CaAsP2 [P-1]
functional: r2SCAN meta-GGA
reflectance (λ = 450 nm): 39 %
reflectance (λ = 550 nm): 37 %
reflectance (λ = 633 nm): 37 %
reflectance (λ = 650 nm): 37 %

La2RhS [Cmcm]
functional: r²SCAN+rVV10
reflectance (λ = 450 nm): 43 %
reflectance (λ = 550 nm): 45 %
reflectance (λ = 633 nm): 47 %
reflectance (λ = 650 nm): 49 %

CaZr2Pd9 [P4/mmm]
functional: r2SCAN meta-GGA
reflectance (λ = 450 nm): 61 %
reflectance (λ = 550 nm): 62 %
reflectance (λ = 633 nm): 59 %
reflectance (λ = 650 nm): 58 %

Co2Ni2Ir [C2/m]
functional: r2SCAN meta-GGA
reflectance (λ = 450 nm): 63 %
reflectance (λ = 550 nm): 64 %
reflectance (λ = 633 nm): 66 %
reflectance (λ = 650 nm): 66 %

ThRh2Cd [P4/mmm]
functional: r2SCAN meta-GGA
reflectance (λ = 450 nm): 49 %
reflectance (λ = 550 nm): 54 %
reflectance (λ = 633 nm): 56 %
reflectance (λ = 650 nm): 55 %

V2Ru3Rh3 [Pmmm]
functional: r2SCAN meta-GGA
reflectance (λ = 450 nm): 75 %
reflectance (λ = 550 nm): 74 %
reflectance (λ = 633 nm): 71 %
reflectance (λ = 650 nm): 70 %

MgAg3Ga3 [R-3]
functional: r2SCAN meta-GGA
reflectance (λ = 450 nm): 69 %
reflectance (λ = 550 nm): 63 %
reflectance (λ = 633 nm): 58 %
reflectance (λ = 650 nm): 57 %

Nb4NiB [P4/mcc]
functional: r2SCAN meta-GGA
reflectance (λ = 450 nm): 55 %
reflectance (λ = 550 nm): 59 %
reflectance (λ = 633 nm): 61 %
reflectance (λ = 650 nm): 61 %